Computed values

Calculations on the reaction Y-O + NH3 → Y-NH2 + H-O of one molecule with one Y-O bond in vitreous Y2Si2O7 (for one 2.37 Å Y–O linkage taken as typical, its attacked Y having 7 bonds to O and its outgoing O having 1 to Si and 2 to Y, at 87° and 129° to the linkage) with r2SCAN+rVV10 (remark: this method missed its lab check on reaction energies; a learned potential made the glass; other bonds change too; the search is unsure in glasses with a metal; the attacked bond doesn't fully break) yield a free energy of reaction (each gas at 1 bar, 25 °C) of 2.44 eV, a free energy of reaction (each gas at 1 bar, 400 °C) of 3.09 eV and a free energy of reaction (each gas at 1 bar, 900 °C) of 3.92 eV. Calculations on an O atom (bonded to 4 Zn; 3.10 Å from the defect) at an O vacancy holding one H (charge +1; as H on metal; the missing O was bonded to 4 Zn; nearest metals Zn at 1.7 Å, Zn at 1.9 Å, Zn at 2.1 Å, Zn at 2.4 Å and Zn at 3.4 Å) in a-Ga-Zn-O (cation ratio Ga:Zn = 1:2) with LAK on r2SCAN geometries (remark: such values missed their lab check; a learned potential made the glass; the sign means little, as η is near 1) yield a quadrupole coupling C_Q of ¹⁷O of 2.03 MHz. With transition-state theory with Eckart tunneling on PBE0-D3(BJ)//ωB97X-D3(BJ), we obtain for the gas-phase reaction Ti(N(CH3)2)4 + SiH3NHSiH3 → Ti(N(SiH3)2)(N(CH3)2)3 + HN(CH3)2 (second reactant: a molecular model of an imide bridge; surface modeled: silicon nitride) (remark: not checked against measurements; one step's saddle wasn't found in DFT) a log10 of the rate constant in cm³ molecule⁻¹ s⁻¹ (100 °C, high-pressure limit) of -20.3, a log10 of the rate constant in cm³ molecule⁻¹ s⁻¹ (200 °C, high-pressure limit) of -19.4, a log10 of the rate constant in cm³ molecule⁻¹ s⁻¹ (300 °C, high-pressure limit) of -18.8 and a log10 of the rate constant in cm³ molecule⁻¹ s⁻¹ (400 °C, high-pressure limit) of -18.3. Calculations on an O atom (bonded to 4 Zn; 4.00 Å from the defect) at an O vacancy (charge +2; the missing O was bonded to 4 Zn; nearest metals Zn at 1.5 Å, Zn at 1.9 Å, Zn at 2.8 Å, Zn at 2.9 Å and Zn at 3.0 Å) in a-In-Zn-O (cation ratio In:Zn = 1:3) with r²SCAN (remark: not checked against measurements; a learned potential made the glass; includes a lasting rearrangement of the glass; without the cell's charged background, about 0.2 eV higher per unit of positive charge; with the core hole its sign may differ) yield an initial-state O 1s binding-energy shift (relative to its element's mean in the defect-free film) of 0.07 eV and an initial-state O 1s binding-energy shift (relative to the same atom without the defect) of 0.34 eV. Calculations on an adatom of Pt on free-standing monolayer PdSe2 (pentagonal) with HSE (remark: the same atoms are lower as another defect; depends on the cell's size; not checked against measurements) yield a binding energy of the free neutral atom to the sheet (positive if bound) of 3.01 eV. With r²SCAN, we obtain for a substitutional Mn impurity at the Al site in ruthenium aluminide (RuAl) (space group Pm-3m) (CsCl-type, supercell with 108 lattice sites) (remark: the lone Mn would take another site where the host is poor in Ru) a Bader charge of Mn of 0.71 e, a shortest Mn-Ru distance of 2.58 Å, a displacement of Mn off the lattice site of 0.00 Å, a coordination number of Mn of 8, a relaxation volume of -0.2 Å³ and an isotropic value of the elastic dipole tensor of -0.3 eV. Calculations on an ordered monolayer of the thiol C6H6S (R-SH → RS* + ½ H2, R = phenyl) on clean Cu(110) single-crystal surface (4.46 × 10¹⁴ molecules/cm², 2 per cell) with rev-vdW-DF2 (remark: this kind of calculation missed its lab check; without the metal adatoms that real thiolates bind; such tilts were far too large) yield a mean tilt of the tails from the surface normal of 29 degrees. Calculations on the transition state of the gas-phase silylation MoO2I2 + SiHCl3 → MoO2(SiCl3)I + HI (singlet path) with ωB97X-D3(BJ) yield a H-I distance (forming bond) of 1.69 Å and a H-I Mayer bond order (forming bond) of 0.67. Calculations on a Zn atom (bonded to 4 O; 2.67 Å from the defect) at an O vacancy holding two H (charge 0; as two H on metals; the missing O was bonded to 3 In and 1 Zn; nearest metals In at 2.0 Å, Zn at 2.3 Å, In at 2.5 Å, In at 2.5 Å and Zn at 2.6 Å) in In-Ga-Zn oxide (amorphous, 2:1:3 metal atomic ratio) with r²SCAN (remark: such values missed their lab check; a learned potential made the glass; the sign means little, as η is near 1) yield a quadrupole coupling C_Q of ⁶⁷Zn of 26.3 MHz and a field-gradient asymmetry η of 0.90. Calculations on beryllium-doped ZnO, hexagonal BN-like polymorph with planarity enforced, 8.33% cation-site doping (-1% biaxial strain relative to the wurtzite phase's (0001) plane, one Zn44Be4O48 SQS cell) with r2SCAN+rVV10 yield a volume per cation site of 21.71 Å³, a c/a ratio of 1.610 and a mean in-plane stress (positive if tensile) of -19.1 GPa. With HSE06 on r2SCAN geometries, we obtain for MgZnO2 (Pmc21) with Ge replacing 12.5% of the Mg atoms, i.e. 2.6×10²¹ Ge atoms per cm³ (ordered-alloy model without spin-orbit coupling, periodic arrangement of neutral dopant atoms, undoped bulk r2SCAN cell dimensions) (remark: not checked against measurements; the host is distorted throughout the cell; the valence band edge is ill-defined) a shift on doping of the lowest level into which the valence band edge splits of -0.267 eV, a spectral weight of the lowest level into which the valence band edge splits of 48 %, a shift on doping of the second-lowest level into which the valence band edge splits of 0.191 eV and a spectral weight of the second-lowest level into which the valence band edge splits of 32 %. With DD-PBE0 on HSE06 geometries, we obtain for a substitutional Mg impurity at the Al site in theta-alumina (S = 1/2 center of charge 0 and roughly C1 symmetry, on the Al site coordinated by 6 O at 1.93 Å on average) (remark: HSE06, which gave the structure, may spread the hole too far) a net spin on all the Al atoms of -0.01 electrons, a net spin on all the Mg atoms of 0.00 electrons and a net spin on all the O atoms of 1.02 electrons. With LAK on r2SCAN geometries, we obtain for an In atom (with a share of the trapped electrons; neighbours O at 2.08, 2.18, 2.24 and 2.50 Å; nearest metal In at 2.88 Å; 1.33 Å from the defect) at an O vacancy (charge 0; the missing O was bonded to 3 In; nearest metals In at 1.3 Å, In at 1.7 Å, In at 3.4 Å, Zn at 3.5 Å and In at 3.5 Å) in a-In-Zn-O (cation ratio In:Zn = 2:1) (remark: such values missed their lab check, which had only other elements; a learned potential made the glass; the structure isn't a minimum in HSE06; it may ionize in a larger cell; includes a lasting rearrangement of the glass) a quadrupole coupling C_Q of ¹¹⁵In of -262 MHz and a field-gradient asymmetry η of 0.37. Calculations on an H atom (neighbours Zn at 1.65 Å (which has 2 O), Zn at 1.73 Å (3 O); nearest O at 2.56 and 2.79 Å) at an O vacancy holding one H (charge 0; as H on metal; the missing O was bonded to 1 Ga and 2 Zn; nearest metals Zn at 1.6 Å, Ga at 1.9 Å, Zn at 1.9 Å, Zn at 3.1 Å and Zn at 3.5 Å) in amorphous Ga-Zn oxide (Ga:Zn = 1:5) with HSE06 on r2SCAN geometries (remark: not checked against measurements; a learned potential made the glass; it may ionize in a larger cell; this form is never the stable one in HSE06) yield an isotropic ¹H hyperfine coupling of 123 MHz, a principal ¹H hyperfine value (smallest in size) of 119 MHz, a principal ¹H hyperfine value (middle in size) of 122 MHz and a principal ¹H hyperfine value (largest in size) of 127 MHz. Calculations on one impact of a neutral 50 eV Ar atom on Cl:Si0.5Ge0.5(100)-2×1 with one terminal Cl on each of the two atoms of every dimer (incident 75° off normal, on a line 1.96 Å from Cl 2.0 Å above the top and 1.78 Å from Cl 1.9 Å above the top, slab at 0 K, depth measured down from the highest host atom, negative above it) with r2SCAN molecular dynamics (remark: one trajectory, not a mean) yield a kinetic energy of the slab (at 137.9 fs) of 1.71 eV, a kinetic energy of the slab (at 178.7 fs) of 1.45 eV and a kinetic energy of the slab (at 514.7 fs) of 1.29 eV. Calculations on Ir self-diffusion along the coincidence interface of Ir(111) with bcc Ta(110) (6:5 coincidence cell, rotation angle 19.5°, Ta strained by 0.8% and -1.3%) with r²SCAN (remark: this method missed its lab check; an idealized interface; metastable, as the host can rebuild around the defect) yield a migration barrier of the Ir vacancy (along [-101]) of 1.46 eV and a migration barrier of the Ir vacancy (along [1-21]) of 1.54 eV. With DD-r2SCAN, we obtain for Zr on Ga's site in zinc-blende GaAs (space group F-43m) (in its lowest form at each charge) a relaxation volume (charge +1, Fermi level at the valence band top) of 14.8 Å³, a relaxation volume (charge +1, Fermi level at the conduction band bottom) of 33.1 Å³, a slope of the formation energy with tensile biaxial strain in the (001) plane (charge +1, Fermi level at the valence band top) of -79 meV/% and a slope of the formation energy with tensile strain under uniaxial stress along [110] (charge +1, Fermi level at the valence band top) of -39 meV/%. Calculations on gaseous GeH2(CF3) (name: dihydrido(trifluoromethyl)germanium) with G0W0@ωB97X-D3(BJ)//ωB97X-D3(BJ) (remark: not checked against measurements) yield a binding energy of occupied level 7 (counted from the highest, with levels of like energy grouped) of 15.7 eV, a binding energy of occupied level 8 (counted from the highest, with levels of like energy grouped) of 16.8 eV, a binding energy of occupied level 9 (counted from the highest, with levels of like energy grouped) of 17.2 eV, a binding energy of occupied level 10 (counted from the highest, with levels of like energy grouped) of 17.7 eV, a binding energy of occupied level 11 (counted from the highest, with levels of like energy grouped) of 20.0 eV and a binding energy of occupied level 12 (counted from the highest, with levels of like energy grouped) of 20.2 eV. Calculations on the reaction Ru(Me-amd)2(CO)2(g) + 2/5 (CH3)3CNH2(g) → Ru(s) + 16/5 CH3NHCHCH2(g) + 2 CO(g) + 3/5 N2(g) (Me-amd: N,N'-dimethylacetamidinate) with r2SCAN+rVV10//rev-vdW-DF2 (remark: this method missed its lab check, putting depositions too far uphill) yield a reaction free energy with each gas at 1 bar (300 °C) of 0.12 eV. With PBEsol (partly with r2SCAN force constants) + T-matrix and Boltzmann transport, we obtain for a substitutional La impurity at the C site in 4H-silicon carbide (space group P63mc) (4H, h-site C, charge +2, 1 unpaired electron, La off-site, no free-carrier scattering, 1×10²⁰ cm⁻³, 300 K, RTA) (remark: the same calculation in r2SCAN missed its lab check on dopants that give free carriers; the defect's scattering is probably a little low; leaves out scattering by the defect's spin or reorientation; from a small supercell, whose images affect the defect strongly; sensitive to a small gap between the defect's levels) a phonon frequency (below which 50% of the heat is carried) of 4.0 THz and a phonon mean free path (below which 50% of the heat is carried) of 120 nm. Calculations on a Si atom (bonded to 1 H at 1.48 Å, 2 Si at 2.33 Å and 1 Ge at 2.38 Å; bonded to the added H; 1.6 Å into the Si0.75Ge0.25 from the Si0.75Ge0.25/SiO2 interface at the channel's upper face) at a Si vacancy with added 3 H (charge +1; 2.9 Å into the Si0.75Ge0.25 from the Si0.75Ge0.25/SiO2 interface at the channel's upper face) in a stack of HfO2/SiO2 on Si0.75Ge0.25(001) strained to Si with PBEsol ΔSCF on HSE06 geometries (remark: atoms' shifts narrowly missed their lab check; one small model of the interface; the alloy is an ordered stand-in; the frozen core made Si's shifts 12% too large in test molecules) yield a core-level Si 2p binding-energy shift (relative to the same atom without the defect) of 0.00 eV, an initial-state part of the Si 2p shift (relative to the same atom without the defect) of -0.05 eV and a final-state (screening) part of the Si 2p shift (relative to the same atom without the defect) of 0.05 eV. Calculations on Al substituting for Si at the (131) twin boundary in C54 TiSi2 (1.37 solute atoms per nm², with a the shortest axis and c the longest) with r²SCAN yield a shortest Al-Si distance of 2.54 Å, a shortest Al-Ti distance of 2.67 Å, a Bader charge of the Al solute of 1.16 e and an expansion normal to the boundary, relative to the clean one of 0.04 Å. With HISS, we obtain for the complex formed by a vacant O site and a substitutional N impurity at the O site in bixbyite indium oxide (N↑ − N↓ equivalent to 0 μB at q = +3 and 1 μB at q = +2, higher-lying local minimum at q = +2) (remark: one charge is never the lowest (negative U); the pair isn't bound at some charges; from an extrapolated curve; such values missed their lab check) a relaxation energy (charge +2, from the geometry of charge +3) of 0.64 eV and a Huang Rhys factor (charge +2, from the geometry of charge +3) of 25. With r²SCAN, we obtain for Sb at the Σ13 (510)[001] symmetric tilt grain boundary in bcc Mo (one solute atom per 0.76 nm²) (remark: not checked against measurements) a free-surface segregation energy from a substitutional site in bulk Mo (negative if bound) (solute left where the cleavage finds it) of -3.18 eV. Calculations on a regular Si-Si bond with added OH near the interface of Si4O5N2 on Si(001) (depth in Si = 1.0 Å, relative to interface 1) with HISS (remark: one site in one model; a lower structure may be missing; its rebonding leaves an atom further out short of a bond; the defect moves or rebonds away from this site; not checked against measurements) yield a binding energy (positive if bound) relative to a free OH radical (charge 0 before and after) of 2.85 eV. Calculations on an O atom (bonded to 2 In and 1 Zn; 3.68 Å from the defect) at an O vacancy holding one H (charge +1; as H on metal; the missing O was bonded to 3 In and 1 Zn; nearest metals Zn at 2.0 Å, In at 2.3 Å, In at 2.4 Å, In at 2.8 Å and In at 2.8 Å) in In-Ga-Zn oxide (amorphous, 5:1:6 metal atomic ratio) with LAK on r2SCAN geometries (remark: such values missed their lab check; a learned potential made the glass) yield a quadrupole coupling C_Q of ¹⁷O of 5.11 MHz. Calculations on a surface Zr atom (bonded to 6 O, and to Cl of the adsorbate; 1.4 Å below the adsorbate-free surface's top heavy atom) beside intact adsorbed Cl2 on bare monoclinic-phase ZrO2 (-111) substrate (surface concentration Γ = 0.75 nm⁻²) with PBEsol ΔSCF on r2SCAN+rVV10 geometries (remark: its lab check passed, but had no case like this; its calibration, in a metal, may not carry over; at best metastable, as a reacted form is lower; less sure for a transition metal in a compound) yield a core-level Zr 3d5/2 binding energy (from the vacuum level of the adsorbate-free surface, calibrated to one measured line) of 186.42 eV. Calculations on Sr/Si co-doped zinc-blende AlN (8.33% Sr and 8.33% Si, as fractions of cation sites) (0 GPa, Al40Sr4Si4N48 quasirandom supercell, single configuration) with r2SCAN+rVV10 (remark: not checked against measurements) yield a lattice constant a of 4.440 Å. With DD-RSH-CAM + a hydrogenic model with r2SCAN's band mass, we obtain for a substitutional Gd impurity at the Cd site in hawleyite (cadmium sulfide) (remark: this method missed its lab check; 4f levels left out) a transition level above valence band (+1/0) of 2.65 eV and a transition level below conduction band (+1/0) of 0.03 eV. Calculations on the band of the O-H stretch of OH bonded to Al and In (one mode per cell) at the reacting site before the step O-H* + O-AlMe2* → (O)2AlMe* + CH4 (earlier: AlMe3 monomer binds at O-H and loses Me as CH4) on InGaZnO4 (amorphous, surface OH: 6.9 nm⁻²) (slab model with a cell area of 1.2 nm²) with GGA-PBEsol (remark: one small patch, and a learned potential made the glass) yield a mean length of the stretching bonds of 0.970 Å. Calculations on an ordered monolayer of the carboxylic acid C8H8O2 (R-COOH → RCOO* + ½ H2, R = benzyl) on clean Al(111) single-crystal surface (4.84 × 10¹⁴ molecules/cm², 2 per cell) with rev-vdW-DF2 (remark: this kind of calculation missed its lab check; such tilts were far too large) yield a mean tilt of the tails from the surface normal of 38.5 degrees. With r²SCAN, we obtain for Ar trapped at a vacancy of Al in RhAl (space group Pm-3m) (remark: not checked against measurements; the small cell strains the interstitial, raising its energy) a log10 of the vacancies per host atom needed to trap half of the Ar (100 °C) of -94.8, a log10 of the vacancies per host atom needed to trap half of the Ar (400 °C) of -52.3 and a log10 of the vacancies per host atom needed to trap half of the Ar (800 °C) of -32.6.